{"formula": "hydroxylated α-cristobalite SiO2(101) (single silanols, 4.9 OH/nm²)", "case": "band of the antisymmetric C-H stretch of CH3 bonded to C (8 modes per cell) at the reacting site after the step O-SiMe3* + [AlMe2(OiPr)]2 → O-Al2Me3(OiPr)2* + SiMe4 (earlier: SiMe3(NMe2) binds at O-H and loses NMe2 as HNMe2), cell area 1.6 nm²", "xc": "r2SCAN+rVV10", "remark": "such values missed their lab check in r2SCAN+rVV10; the product may have lower forms", "ω_harm (intensity-weighted mean) [cm⁻¹]": 3103, "Morse-corrected vibrational frequency [cm⁻¹]": 2975, "harmonic frequency with H replaced by D [cm⁻¹]": 2298}